Computed values

| compound | space group | system | method | result | experiment |
|---|---|---|---|---|---|
| spinel Rh2CoO4 | - | - | DFT (PBE) | unit-cell parameter a 8.556 Å; volumetric mass density 6.971 g/cm^3; ⟨dNN⟩ 2.007 Å; shortest bond length from Co to its first coordination sphere 1.984 Å; longest Co bond length in the first coordination shell 1.984 Å | a = 8.495 Å (spinel) |
| YLaC2I2 | Cm, monoclinic | (001)-plane biaxial strain: +3.6% | PBE+D3(BJ) | unit-cell parameter a 7.649 Å; b-axis length 4.112 Å; lattice constant c 10.30 Å; volumetric mass density 5.192 g/cm^3; ⟨dNN⟩ 2.317 Å; shortest bond length from La to its first coordination sphere 2.517 Å | - |
| HfTi3CN3 | R3m, rhombohedral | (0001)-plane biaxial strain: +1% | DFT (PBE) | unit-cell parameter a 3.117 Å; lattice constant c 29.86 Å; volumetric mass density 7.458 g/cm^3; ⟨dNN⟩ 2.172 Å; shortest bond length from C to its first coordination sphere 2.170 Å; longest C bond length in the first coordination shell 2.244 Å | - |
| Ga4Al4As7Sb | Pm | -2% uniaxial strain along [001] | DFT (PBEsol) | unit-cell parameter a 7.050 Å; b-axis length 4.066 Å; lattice constant c 13.15 Å; volumetric mass density 4.615 g/cm^3; ⟨dNN⟩ 2.446 Å; shortest bond length from As to its first coordination sphere 2.417 Å | - |